DFT results

Crystal & Space group & Case & Functional & Remark & Result \\
\hline
a-GaZnO (Ga:Zn = 1:2) & - & Zn atom (bonded to 4 O; 2.43 Å from the defect) at interstitial H (charge -1; as a hydroxyl; nearest metals Zn at 2.2 Å, Zn at 2.4 Å, Zn at 2.4 Å, Zn at 2.5 Å and Zn at 2.6 Å) & DFT-r2SCAN & such values missed their lab check; a learned potential made the glass; metals trap two of the electrons, and in HSE06 such forms are almost never as stable as charge +1; includes a lasting rearrangement of the glass; the sign means little, as η is near 1 & ⁶⁷Zn quadrupolar coupling constant C_Q 24.4 MHz; asymmetry η$_Q$ of the quadrupole coupling tensor 0.96 \\
the gas-phase dissociation Zr(OMe)4(OMe2)⁻ (in loosely held pieces) → Zr(OMe)4⁻ + Me2O & - & - & ωB97M-V//ωB97X-D3(BJ) & not checked against measurements & dissociation energy (T = 0 K) 2.02 eV \\
H/Si(100)-(2×1) at 1 ML coverage (one H on each dimerized Si) & - & band of the bend of CH bonded to two C (the 7th highest in wavenumber of 7 such; one mode per cell) at the reacting site after the step Si-H* + CoCp2 → Si-C5H5* + CoH(C5H5), simulation cell of 1.2 nm² & DFT-PBEsol & not checked against measurements; the product may have lower forms; rough, from few k-points & per-cell infrared absorption intensity summed over x and y in the surface plane 0.9 km/mol \\
cubic Y2O3 & Ia-3 & vacancy of Y, on the Y site with 6 O neighbours at a mean 2.28 Å, net spin 2 μB at charge +1 and 1 μB at charge 0 & DFT-r2SCAN & the host also self-traps holes; from an extrapolated curve; such barriers missed their lab check, and real ones can be far lower & classical barrier to hole trapping by the defect in charge state 0, from configuration-coordinate curves 0.03 eV; Marcus hole-capture barrier, q = 0 0.03 eV \\
β-Si$_3$N$_4$(0001) (6.0 OH/nm², 6.0 NH/nm²) & - & C atom (in C2H5Zn; bonded to 2 H, C and Zn) of the adsorbed product of the step O-H* + ZnEt2 → O-ZnEt* + C2H6, areal coverage of 0.67 per square nanometer & HSE06 ΔSCF on r²SCAN+rVV10 geometries & its lab check passed, but had no case like this; the surface is metastable, as it has a lower form; the product may have lower forms & C 1s core-level binding energy (CLBE, from the surface's pre-adsorption vacuum level, aligned to one measured peak) 289.64 eV \\
H-transfer step from adsorbed Rh(CH$_2$CHCHCH$_2$) to the Rh(100) surface, Rh(CH$_2$CHCHCH$_2$)* → Rh(CH$_2$CHCHCH)* + H* & - & - & harmonic transition-state theory on optB88-vdW//rev-vdW-DF2 & the same calculation in rev-vdW-DF2 missed its lab check on barriers & log10(k$_f$/s⁻¹) at 200 °C 8.5; log10(k$_f$/s⁻¹) at 300 °C 9.3; log10(k$_f$/s⁻¹) at 400 °C 9.8; log10 k$_b$ (s⁻¹ per site, unit coverages) at 300 °C 8.1 \\
a free-standing (-111) film of 6 cation layers cut from monoclinic (P21/c) Hf0.5Zr0.5O2 & - & Hf and Zr in alternate planes, bare, doped with 1 Ca for Hf and 1 O vacancy per 44 Å² cell, dopants in the outermost cation layer & r²SCAN+rVV10 & not checked against measurements & E$_{sol}$ per Ca (rocksalt CaO → monoclinic HfO$_2$) -0.612 eV per Ca; change in the vacuum level difference across the slab relative to the undoped slab (surface closer to the dopants minus surface farther away) -0.84 eV \\
cubic Ta (elemental tantalum) & Im-3m & He bound to a monovacancy & DFT-r2SCAN & not checked against measurements & log10 of the vacancy-to-host-atom ratio at which half of the helium is trapped at 100 °C -20.5; log10 of the vacancy-to-host-atom ratio at which half of the helium is trapped at 400 °C -11.4; log10 of the vacancy-to-host-atom ratio at which half of the helium is trapped at 800 °C -7.2 \\
AlN (aluminium nitride) & P6$_3$mc & ordered alloy with Bi substituting for 1 of 8 N atoms, wurtzite phase, neutral Al$_8$N$_7$Bi cell with P3m1 symmetry, under uniaxial tensile stress in the [0001] direction & RPBE & - & true stress at 1% elongation 2.81 GPa; true stress at 2.5% elongation 6.81 GPa; true stress at 5% elongation 12.6 GPa; true stress at 6.2% elongation 14.8 GPa; true stress at 7.5% elongation 16.5 GPa; true stress at 8.8% elongation 17.0 GPa \\
amorphous oxide with a metal composition of In:Ga:Zn = 1:1:4 & - & In atom (bonded to 4 O and 1 H; to 5 O without the defect; 1.89 Å from the defect) at an O vacancy holding two H (charge 0; as two H on metals; the missing O was bonded to 2 In and 2 Zn; nearest metals In at 2.0 Å, Zn at 2.1 Å, Zn at 2.2 Å, In at 2.9 Å and Ga at 3.1 Å) & DFT-r2SCAN & not checked against measurements; a learned potential made the glass; with the core hole its sign may differ & initial-state ΔBE(In 1s) vs. the In mean in the defect-free film 0.05 eV; initial-state chemical shift of the In 1s XPS binding energy from the same atom's defect-free value 0.35 eV \\
monoclinic HfO2 & P21/c & Lu on Hf's site next to Ti on Hf's site, charge +2, spin 3/2, about C1 symmetry, nucleus: O with 1 Ti at 1.83 Å, 1 Lu at 2.27 Å and 1 Hf at 2.32 Å, 2.55 Å from the atom with the most spin & r²SCAN on HSE06 geometries & the sign means little, as η is near 1 & ¹⁷O quadrupole coupling constant 2.10 MHz \\
densified amorphous SiO2 & - & reaction Si-O + H2 → Si-H + H-O of one molecule with one Si-O bond, at one 1.63 Å bond picked as typical, with the attacked Si bonded to 4 O, and the leaving O to 2 Si at an angle of 131° to the bond, with the molecule beside it, before it reacts & r²SCAN+rVV10 & the glass is a bond-switching model & Bader charge on Si at the site of attack 3.26 e; Bader charge on the leaving O atom -1.63 e; net Bader charge on the reacting molecule's attacking H 0.00 e; Bader charge on the transferred H atom 0.00 e \\
fluorinated anatase TiO$_2$(101) (10.3 F nm⁻²) & - & reaction Ti* + 4 F* + 2 NH3(g) → Ti vacancy + TiF4(NH3)2(g) at a top Ti atom (originally bonded to 4 O and 2 F), cell area 1.16 nm² & ωB97M-V//r²SCAN+rVV10 & not checked against measurements & total reaction energy per atom removed 2.06 eV \\
a-GaZnO (Ga:Zn = 2:1) & - & O atom (neighbours Ga at 1.79 Å (which has 4 O), Ga at 1.95 Å (4 O), Zn at 1.99 Å (4 O); 2.53 Å from the defect) at an O vacancy holding one H (charge -1; as H on metal; the missing O was bonded to 3 Ga; nearest metals Ga at 1.5 Å, Ga at 2.0 Å, Zn at 2.7 Å, Ga at 2.8 Å and Zn at 3.4 Å) & LAK on r²SCAN geometries & such values missed their lab check; a learned potential made the glass; metals trap two of the electrons & ¹⁷O quadrupolar coupling constant C_Q 5.56 MHz; asymmetry η$_Q$ of the quadrupole coupling tensor 0.50 \\
amorphous In-Ga-Zn oxide (In:Ga:Zn = 10:1:1) & - & O atom (of those within 4 Å) whose 1s level changes most at an O vacancy (charge 0) & LAK with a full core hole on r²SCAN geometries & such values missed their lab check; a learned potential made the glass; some sites may ionize in a larger cell; some sites aren't minima in HSE06; some sites include a lasting rearrangement of the glass & onset energy E$_{onset}$ of the O K absorption edge at 0.25 Mb (average of 26 site values, 1 eV broadening, calibrated against the measured ZnO peak) 531.24 eV; minimum O K-edge absorption onset over 26 sites (cross-section threshold 0.25 Mb, 1 eV broadening, calibrated to the measured ZnO peak) 530.57 eV; max E$_{onset}$ of the O K edge (26 sites, σ$_{abs}$ = 0.25 Mb, broadening 1 eV, aligned to exp. ZnO peak) 532.11 eV; SD (1σ) of the O K-edge XANES onset energy over 26 sites 0.35 eV; photon energy at which the O K-edge cross-section first reaches 0.25 Mb, averaged over the 4 sites bonded to 2 In and 1 Ga (1 eV broadening, calibrated to the measured ZnO peak) 531.48 eV; O K-edge onset for O bonded to 3 In (σ = 0.25 Mb, 1 eV broadening, calibrated to expt. ZnO peak, avg. of 6 sites) 530.95 eV \\
sapphire (aluminum(III) oxide) & - & pair made of Ca on the Al site and Zn on the Al site, q = -1, S = 1/2, approximately C1 symmetry & r²SCAN on HSE06 geometries & - & net spin magnetization summed over all Al sites -0.01 electrons; net spin magnetization summed over all Ca sites 0.01 electrons; net spin magnetization summed over all O sites 0.97 electrons; net spin magnetization summed over all Zn sites 0.03 electrons \\
monoclinic ZrO2 & P21/c & Ti on Zr's site next to Y on Zr's site, charge 0, spin 1/2, about C1 symmetry, nucleus: O with 3 Zr at 2.18 to 2.22 Å and 1 O at 2.33 Å, with the most spin & DFT-HSE06 & a lower, rearranged state exists & ¹⁷O A$_{iso}$ -52.2 MHz; anisotropic ¹⁷O hyperfine coupling constant b (A∥ = a + 2b) -112 MHz; ¹⁷O quadrupole coupling constant -11.8 MHz; asymmetry of the EFG tensor 0.09; N↑ − N↓ in the atom's Voronoi cell 0.717 electrons; integrated s spin density inside the atomic PAW sphere 0.012 electrons \\
Ge_Zr in a-ZrB$_2$ & - & site average & DFT-r2SCAN & not checked against measurements; a learned potential made the glass; some hops end in hardly any well; sites were chosen for an easy hop of the host's atom & hopping barrier to a neighbouring vacant Zr site 0.50 eV \\
clean Al(111) + 10.9 Cl/nm² & - & recoil ejection of Cl from the surface, single trajectory, topmost Cl bonded to 1 surface Al atom and given 6.867 eV of kinetic energy along the outward normal, 0.83 nm² supercell, T = 0 K & r²SCAN molecular dynamics & - & site-projected magnetic moment of the Cl (atomic spheres) at 8.89 fs 0.00 μB; site-projected magnetic moment of the Cl (atomic spheres) at 19.15 fs 0.00 μB; site-projected magnetic moment of the Cl (atomic spheres) at 29.11 fs 0.00 μB; site-projected magnetic moment of the Cl (atomic spheres) at 43.26 fs 0.30 μB; site-projected magnetic moment of the Cl (atomic spheres) at 60.02 fs 0.41 μB; site-projected magnetic moment of the Cl (atomic spheres) at 79.07 fs 0.44 μB \\
a-InZnO (In:Zn = 2:1) & - & In atom (with a share of the trapped electrons; neighbours O at 2.09, 2.14, 2.17 and 2.31 Å; nearest metal In at 2.83 Å; 2.7 Å from the defect) at interstitial H (charge -1; as a hydroxyl; nearest metals Zn at 2.4 Å, In at 2.6 Å, In at 2.7 Å, Zn at 2.8 Å and In at 2.9 Å) & HSE06 on r²SCAN geometries & such values missed their lab check, which had only other elements; a learned potential made the glass; it may ionize in a larger cell; metals trap two of the electrons, and in HSE06 such forms are almost never as stable as charge +1; includes a lasting rearrangement of the glass & ¹¹⁵In NQCC (C_Q) -131 MHz; asymmetry η$_Q$ of the quadrupole coupling tensor 0.81 \\
cubic gallium monophosphide & - & pair made of Si on the Ga site and a missing Ga atom, charge +1, spin 3/2, about Cs symmetry, nucleus: P with 3 Ga at 2.34 to 2.37 Å, 3.92 Å from the atom with the most spin, mean of 2 alike & DFT-HSE06 & the ground state is unsure; the isotropic part lacks core polarization & isotropic ³¹P hyperfine coupling constant 134 MHz; b(³¹P) (A∥ = a + 2b) 68.1 MHz \\
cubic BN (boron nitride) & F-43m & pair made of C on the B site and O on the N site, q = -1, point group Cs & DFT-r2SCAN & - & average C–N bond length over 2 bonds to the defect C 1.438 Å; average O–B bond length over 2 bonds to the defect O 1.458 Å; net μ$_{spin}$ 1 μB \\
Ru(CH$_2$CHCHCH$_2$)(CO)$_3$(ads) → Ru(CO)$_3$(ads) + CH$_2$CHCHCH$_2$(ads) on Ru(0001) & - & - & RPBE//rev-vdW-DF2 & a ligand is bound by another atom than usual & energy barrier for the surface reaction from the adsorbed initial state 0.30 eV \\
MFM capacitor at 0 V (ferroelectric: tetragonal P4mm PbTiO$_3$ (001), both electrodes: Au (001)) & - & 16 cation layers, TiO$_2$ below, PbO above, fcc Au lattice-matched to the film, abrupt interfaces, monodomain, polarization oriented toward the top interface & RPBE on r²SCAN+rVV10 geometries & not checked against measurements; the electrode is strained by up to 5.7%; a band edge may be pinned at the Fermi level & internal electric field along the film normal (positive along the polarization) -2.5 MV/cm \\